When BiSn2Sr2 [Cmmm] is calculated with r2SCAN+rVV10, the Vzz at the Bi nucleus is 106 ×10²¹ V/m², the Bi-site field-gradient asymmetry parameter is 0.14, the Bi NQCC (absolute value) is 1078 MHz and the Bi NQR frequency ν_NQR (highest line) is 179 MHz. We ran r2SCAN+rVV10 on As4Ba3Ca2 [C2/m] and found that its Vzz at the Ca nucleus is -2.34 ×10²¹ V/m², its Ca-site field-gradient asymmetry parameter is 0.59, its Ca NQCC (absolute value) is 2.31 MHz and its Ca NQR frequency ν_NQR (highest line) is 0.476 MHz. When Cl8FeTl5 [F-43m] is calculated with r2SCAN+U+rVV10, the Vzz at the Fe nucleus is 0.005 ×10²¹ V/m² and the Fe-site field-gradient asymmetry parameter is 0.00. When Br2CoF2K2 [C2/m] is calculated with r2SCAN+U, the Vzz at the K nucleus is 0.64 ×10²¹ V/m², the K-site field-gradient asymmetry parameter is 0.68, the K NQCC (absolute value) is 0.929 MHz, the K NQR frequency ν_NQR (highest line) is 0.499 MHz, the Vzz at the Co nucleus is 9.67 ×10²¹ V/m² and the Co-site field-gradient asymmetry parameter is 0.32. When CuPt2Rh [P4/mmm] is calculated with DFT-r2SCAN, the Vzz at the Rh nucleus is 0.86 ×10²¹ V/m², the Rh-site field-gradient asymmetry parameter is 0.00, the Vzz at the Cu nucleus is 0.33 ×10²¹ V/m², the Cu-site field-gradient asymmetry parameter is 0.00, the Cu NQCC (absolute value) is 1.78 MHz and the Cu NQR frequency ν_NQR (highest line) is 0.889 MHz. We ran r2SCAN+U on Na2U2O5F2 [I4/mmm] and found that its Vzz at the Na nucleus is -1.21 ×10²¹ V/m², its Na-site field-gradient asymmetry parameter is 0.00, its Na NQCC (absolute value) is 3.03 MHz, its Na NQR frequency ν_NQR (highest line) is 1.52 MHz, its Vzz at the F nucleus is 3.65 ×10²¹ V/m² and its F-site field-gradient asymmetry parameter is 0.00. When Cr3P [Pm-3n] is calculated with DFT-r2SCAN, the Vzz at the Cr nucleus is -2.07 ×10²¹ V/m², the Cr-site field-gradient asymmetry parameter is 0.00, the Cr NQCC (absolute value) is 7.50 MHz, the Cr NQR frequency ν_NQR (highest line) is 3.75 MHz and the Vzz at the P nucleus is 0.01 ×10²¹ V/m². When CaHI2 [C2/m] is calculated with r2SCAN+rVV10, the Vzz at the Ca nucleus is 0.34 ×10²¹ V/m², the Ca-site field-gradient asymmetry parameter is 0.11, the Ca NQCC (absolute value) is 0.338 MHz, the Ca NQR frequency ν_NQR (highest line) is 0.072 MHz, the Vzz at the H nucleus is 3.24 ×10²¹ V/m² and the H-site field-gradient asymmetry parameter is 0.01.